Calculated properties

compound	case	theory	remark	ALD window lower temperature limit, 50–400 °C scan [°C]
two-step thermal ALD of Ru on Ru(10-15), with a ruthenocene dose followed by an O3 dose	doses: 10 Pa for 2 s then 100 Pa for 10 s, with 5 s purges	a mean-field microkinetic model on RPBE//rev-vdW-DF2 (worse than guessing on published processes)	this model missed its lab check; every site acts as a step edge in the model; the precursor already loosens a ligand as it lands; the model has no sink for the precursor's carbon, so any that stays limits growth; saturation is unsure, as dense layers rebuild the surface	200
thermal ALD of Rh on Rh(111) from RhH(CO)4, then CH3CH2I, then H2	doses: 10 Pa for 2 s then 100 Pa for 10 s then 100 Pa for 10 s, with 5 s purges	a mean-field microkinetic model on r2SCAN+rVV10//rev-vdW-DF2 (worse than guessing on published processes)	this model missed its lab check; the model has no sink for the precursor's carbon, so any that stays limits growth; the slab's lower magnetic state isn't used	75